Calculated properties

formula	symmetry	method	result
RhZnGa	Pmmm	r2SCAN	average net Bader charge per Rh atom -0.82 e; average net Bader charge per Zn atom 0.37 e; average net Bader charge per Ga atom 0.45 e
monoclinic Ge1 Li4 O6 Si1	C2	r2SCAN	2p orbital population per O atom (occupied states) 5.2; occupied O 2p band centre relative to the VBM -2.27 eV